Calculations on the Im-3m sodium(110)/Cmcm BaPd(010) interface with r2SCAN+rVV10 yield an ideal work of separation of 0.395 J m⁻², a closest atomic contact across the interface of 3.25 Å and a contact potential across the interface of 0.799 eV.

Calculations on the Cmcm magnesium dititanate (110)/Pnma strontium carbonate (101) interface with r2SCAN+rVV10 yield an ideal work of separation of 0.773 J m⁻², a closest atomic contact across the interface of 1.99 Å and an interfacial dipole of 0.199 eV.

Calculations on the Fm-3m palladium(111)/R-3m bismuth selenide (0001) interface with r2SCAN+rVV10 yield a closest atomic contact across the interface of 2.38 Å and an interfacial dipole of 0.280 eV.

Calculations on P4/mbm Nb3Si2(110) on P-31m CaSb2O6(10-11) with r2SCAN+rVV10 yield a closest atomic contact across the interface of 1.70 Å and an interfacial dipole of -0.142 eV.